When the initial uptake of MoCl5 after the inhibitor (dimethylamino)trimethylsilane (100 Pa; a full layer wherever it stays) on bare Mo(110) versus α-cristobalite SiO2(101) with 4.9 Si-H per nm² (at 10 Pa precursor) is calculated with transition-state theory on rev-vdW-DF2//r2SCAN+rVV10 (no better than guessing on published processes) (remark: this method missed its lab check on sticking probabilities; first steps on ideal surfaces, not a film's selectivity; the limits are for a further step that takes 1 s or no time; this approach missed its lab check on selectivity; uptake on Mo(110) may be too high), the lower limit of log10 of the uptake rate on Mo(110) over that on H-terminated cristobalite (250 °C) is 10, the lower limit of log10 of the uptake rate on Mo(110) over that on H-terminated cristobalite (400 °C) is 8.8, the lower limit of log10 of the uptake rate on Mo(110) over that on H-terminated cristobalite (550 °C) is 8, the upper limit of log10 of the uptake rate on Mo(110) over that on H-terminated cristobalite (250 °C) is 14.5, the upper limit of log10 of the uptake rate on Mo(110) over that on H-terminated cristobalite (400 °C) is 12.3 and the upper limit of log10 of the uptake rate on Mo(110) over that on H-terminated cristobalite (550 °C) is 10.9.